When isolated Ti atom on a suspended pristine 1T-TiS2 monolayer (at the relaxed adatom position) is calculated with r²SCAN+rVV10 (remark: the spin state depends on the k-mesh), the Hirshfeld spin moment of Ti is 1.10 μ_B and the net magnetic moment (spin) is 2.93 μ_B.